Within r2SCAN, N1 Na6 Np2 O7 (P1, #1) (far pair) (remark: doubtful: it includes the strain energy of another functional's geometry) is found to have a pair interaction energy (negative = attractive) of 0.159 eV.
The (110) surface of Hf2FePtSb2 (I-42d) (4.4 Å film) was studied in r2SCAN, where its electron affinity (EA) equals 3.87 eV.
Within PBEsol, NbVSb4 (Cm) is found to have a ΔHf of -0.23 eV per atom.
zirconium niobium telluride (ZrNbTe4) (C2/m, #12) was studied in r2SCAN+D3(BJ), where its average DOS within approximately ±0.4 eV of the Fermi level equals 0.531 states/eV per atom.